Calculated properties

Q: What does r2SCAN+SOC give for Sr2PdO3 [Immm] (remark: The undoped crystal's own electrons and holes change the coefficient by 10 μV/K or more up to 10¹⁹ per cm³ at 600 K and up to 10²⁰ at 900 K, and the second set's often at heavier doping and lower temperature too. Those values, of which some even have their sign reversed, hang on the gap, and on giving electrons and holes the same relaxation time. r2SCAN usually makes a gap too narrow. HSE06 gives these bands a gap of 2.03 eV)?
A: The Seebeck coefficient S of the undoped material at 300 K is -587 μV/K, the Seebeck coefficient S of the undoped material at 600 K is -320 μV/K and the Seebeck coefficient S of the undoped material at 900 K is -230 μV/K.